First-principles data

* Pd2CuSn [P4/mmm], neutral Pd-on-Sn antisite, 32-atom cell: r²SCAN+SOC electronic DOS in a window of about ±0.4 eV centered on the Fermi energy 0.326 states/eV per atom
* rhombohedral Zr2WTi2C5 [R3m], Ta incorporated on the Zr sublattice (TaZr) (site 1 of 2), 1-in-8 replacement: HISS electronic DOS in a window of about ±0.4 eV centered on the Fermi energy 0.179 states/eV per atom